Simulation summary

Calculations on LiYF4 [I41/a] with HSE06 hybrid DFT yield a calculated smallest direct band-gap energy E_g,dir of 10.34 eV. In experiments on it, the band gap is 10.3 eV (scheelite, single crystal).
With r2SCAN meta-GGA, we obtain for tetragonal CuBr [P4/nmm, no. 129] a calculated smallest direct band-gap energy E_g,dir of 1.43 eV. In the lab, CuBr (F-43m) shows a band gap of 3.08 eV (direct).